Computed values

| formula | symmetry | system | method | remark | result | observed |
|---|---|---|---|---|---|---|
| VNCl | Cmmm | - | LDA | doubtful: it includes the strain energy of another functional's geometry | heat of formation -1.2 eV atom⁻¹ | - |
| FeIrLi2O4 | R-3m | pressure: 1.5 GPa | PBEsol | - | net magnetic moment μ 0.6 μB/atom | - |
| CuBiSCl2 | Cmcm | -3% uniaxial strain along [010], other dimensions held | MACE-MPA-0 (machine-learned potential) | - | E_strain 2.326 meV atom⁻¹; applied uniaxial stress (σ > 0 for tension) -1.171 GPa | - |
| zinc-blende ZnS | - | pressure: 4 GPa | PBE | - | static k value 9 | ZnS (sphalerite, F-43m) at ambient pressure: static permittivity 8.3 (at 10^12 Hz) |